Calculated properties

MoBO4 [I-4, #82] / HSE06 / net magnetic moment μ: 0.17 μ_B/atom
Zr2CuRh [Cmmm], 2 + 2 superlattice / LDA / net magnetic moment μ: 0.00 μ_B/atom
GdKSe2 [R-3m, #166] / HSE06 / net magnetic moment μ: 1.75 μ_B/atom
Mg4Co2Zn3Cd3 [R-3m], 1 + 1 superlattice / HSE03 / net magnetic moment μ: 0.29 μ_B/atom